Computed values

* Ba₂CuO₂I (Pmmn): r2SCAN+rVV10 lowest Γ-point optical vibrational wavenumber 36 cm⁻¹, highest optical phonon frequency for q → 0 including the nonanalytic term 677 cm⁻¹
* Na₂PtC₂ (P-3m1): r2SCAN+rVV10 lowest Γ-point optical vibrational wavenumber 96 cm⁻¹, highest optical phonon frequency for q → 0 including the nonanalytic term 1858 cm⁻¹